Calculated properties

Q: What does r2SCAN give for Cl at the asymmetric 61.9° grain boundary (1 -5 5)/(-7 -1 1) (Σ17) in fluorite CoSi2 (lowest-lying configuration found, 3.96 solute atoms nm⁻²) (remark: the solute changed the boundary's structure; a lower structure may exist)?
A: The closest Cl-Si approach is 2.17 Å, the mean QTAIM charge of the Cl solute atoms is -0.71 e and the average Voronoi volume of the Cl solute atoms is 18.8 Å³.